Task: estimate the DD-RSH-CAM+SOC result for Cs₂AsOF₅ (#107).
Answer: calculated bandgap energy 9.3 eV

Q: What does DFT-r2SCAN give for MoNaCs₂F₆ (#225)?
A: The calculated bandgap energy is 3.0 eV.

Q: What does DFT-PBEsol give for Ti4N3O (Cmmm)?
A: The calculated bandgap energy is 0.0 eV.

Q: What does DFT (LDA) give for CdBeSe₂ (#115)?
A: The calculated bandgap energy is 1.3 eV.